First-principles data

[r2SCAN meta-GGA] trigonal PtOs2Zr3 (P-3m1): mean absorption of a small sphere in water from 700 to 1350 nm = 5.5 μm² per μm³, mean absorption of a small sphere in water from 400 to 700 nm = 12.2 μm² per μm³